amorphous Ga-Zn-O with Ga:Zn = 1:5, Zn atom (bonded to 4 O at 1.94 to 2.10 Å), undefected host, quenched structure no. 7 by r2SCAN with semicore states (remark: such values missed their lab check; a learned potential made the glass; the sign means little, as η is near 1) => quadrupole coupling C_Q of ⁶⁷Zn 26.9 MHz